Computed values

[LDA on r2SCAN geometries] C [Fd-3m], (111) intrinsic stacking fault, under 2% compressive biaxial strain in the plane (remark: not checked against measurements): fault energy per unit area = 150 mJ/m²